Simulation summary

## BiSbNb₂O₈ [Cm], 2 + 2 superlattice
r2SCAN results
average bond length from Bi to its 7 closest atoms: 2.462 Å
average bond length from Sb to its 7 closest atoms: 2.418 Å